* a-Ga-Zn-O (cation ratio Ga:Zn = 2:1), O vacancy (charge +1; the missing O was bonded to 2 Ga and 2 Zn; nearest metals Zn at 1.8 Å, Zn at 1.8 Å, Ga at 2.1 Å, Ga at 2.4 Å and Ga at 3.5 Å): HSE06 on r²SCAN geometries (remark: not checked against measurements; a learned potential made the glass; this form is never the stable one in HSE06) standard deviation of the complete electron paramagnetic resonance line shape from hyperfine coupling to indium, gallium and hydrogen nuclei 3.7 mT, overall ESR hyperfine broadening from In, Ga and H nuclei (standard deviation σ, single dominant nucleus excluded) 3.0 mT, unpaired-spin participation ratio relative to the cell size (about 170 atoms) 0.044
* amorphous InGaZnO4 of low density (5.53 g/cm³), O vacancy with one H 3.2 Å away (charge 0; as H on metal; the missing O was bonded to 3 In and 1 Ga; the metals nearest to the vacant site are In at 1.9 Å, Zn at 2.1 Å, In at 2.3 Å, Ga at 3.0 Å and Ga at 3.5 Å): HSE06 on r²SCAN geometries (remark: not checked against measurements; a learned potential made the glass; this form is never the stable one in HSE06) standard deviation of the complete electron paramagnetic resonance line shape from hyperfine coupling to indium, gallium and hydrogen nuclei 435.0 mT, overall ESR hyperfine broadening from In, Ga and H nuclei (standard deviation σ, single dominant nucleus excluded) 59.5 mT, unpaired-spin participation ratio relative to the cell size (about 170 atoms) 0.037
* a-In-Zn-O (cation ratio In:Zn = 1:1), O vacancy holding one H (charge 0; with one electron trapped on metals): r2SCAN (remark: not checked against measurements; a learned potential made the glass; such forms are almost never the stable ones; some sites may ionize in a larger cell; some sites have a separate and much higher structure than the next lower charge's) average overall EPR linewidth (standard deviation) from In, Ga and H hyperfine interactions for 6 sites 287.8 mT, minimum standard deviation of the full EPR spectrum due to In, Ga and H hyperfine coupling among 6 sites 4.8 mT, highest root-mean-square width of the overall ESR hyperfine envelope from In, Ga and H nuclei among 6 sites 726.1 mT, standard deviation (1σ) across 6 sites of the overall rms ESR linewidth from In, Ga and H hyperfine coupling 238.8 mT
* a-Ga-Zn-O (cation ratio Ga:Zn = 1:1), O vacancy with one H 2.5 Å away (charge 0; as H on metal; the missing O was bonded to 1 Ga and 2 Zn; the metals nearest to the vacant site are Ga at 1.6 Å, Zn at 1.7 Å, Zn at 2.3 Å, Ga at 3.2 Å and Ga at 3.4 Å): LAK on r²SCAN geometries (remark: not checked against measurements; a learned potential made the glass; this form is never the stable one in HSE06) standard deviation of the complete electron paramagnetic resonance line shape from hyperfine coupling to indium, gallium and hydrogen nuclei 27.9 mT, overall ESR hyperfine broadening from In, Ga and H nuclei (standard deviation σ, single dominant nucleus excluded) 2.8 mT, unpaired-spin participation ratio relative to the cell size (about 160 atoms) 0.043